DFT results

formula, space group, case, method, remark, result, experiment
lanthanum orthoferrite (LaFeO3), Pm-3m, -, vdW-DF-C09, -, electronic DOS in a window of about ±0.2 eV centered on the Fermi energy 0.477 states/eV per atom; spin polarization around the Fermi energy -64.06 %; largest atomic spin magnetic moment 2.425 Bohr magnetons, LaFeO3 (Pnma): ordered moment = 4.6 μB (for Fe)
cobalt ruthenium nickel germanide (CoRuNi2Ge4), Pm, uniaxial strain ∥ [010]: +2.4%, SevenNet-0 (machine-learned potential), doubtful: it relaxed to a cell whose proportions differ from the given one's by over 8%, V/N 13.9 Å³/atom, -